{"compound": "trigonal CsCm(SeO4)2", "space_group": "P-3", "method": "r²SCAN", "electron occupation of the 4p subshell per selenium atom": 1.4, "occupied Se 4p band centre relative to the VBM [eV]": -5.73, "electron occupation of the 2p subshell per oxygen atom": 4.9, "occupied O 2p band centre relative to the VBM [eV]": -2.58}